bixbyite Sc2O3, O vacancy defect adjacent to Zr replacing Sc (v_O–Zr_Sc), Sc site (6 × O, 2.08–2.16 Å), q = -1 | r²SCAN (remark: the vacancy's electrons may be shared out unevenly) | Bader charge of Sc (one atom 3.6 Å from the defect's centre, the lower in value of 2 sorts there) 1.96 e | Bader charge of Sc (one atom 3.6 Å from the defect's centre, the higher in value of 2 sorts there) 2.06 e | Bader charge of O (one atom 3.7 Å from the defect's centre) -1.38 e | Bader charge of O (one atom 4.8 Å from the defect's centre) -1.38 e | Bader charge of O (one atom 5.6 Å from the defect's centre) -1.38 e